[DFT (LDA)] tetragonal ordered Sn1.5Ge0.5C in I-4m2, point defect V_Sn^{0} (2-fold site), 30-atom supercell: density of states N(E) averaged over approximately E_F ± 0.4 eV = 0.249 states/eV per atom